Calculated properties

PBEsol ΔSCF on r²SCAN+rVV10 geometries predicts that a surface W atom (bonded to 10 W, and to N of the adsorbate; 0.1 Å above the adsorbate-free surface's top heavy atom; one of 4 alike) beside the adsorbed product of the step N2H4 → NH2* + NH2* (N2H4 dissociates at its N-N bond) on pristine tungsten (110) substrate (areal coverage of 0.88 per square nanometer) (remark: its lab check passed, but had no case like this; the product may have lower forms) has a W 4f7/2 core-level binding energy relative to E_F (calibrated against one experimental peak) of 31.22 eV and a XPS chemical shift of W 4f7/2 from the substrate component of -0.17 eV.

PBEsol ΔSCF on r²SCAN+rVV10 geometries gives a W atom (in Cl4W; bonded to 4 Cl, and to 4 Pd of the surface) of the adsorbed product of the step WCl5 → WCl4* + Cl* on pristine palladium (111) substrate (areal coverage of 0.95 per square nanometer) (remark: its lab check passed, but had no case like this; its calibration, in a metal, may not carry over; the product may have lower forms; less sure for a transition metal in a compound) a W 4f7/2 core-level binding energy relative to E_F (calibrated against one experimental peak) of 32.61 eV.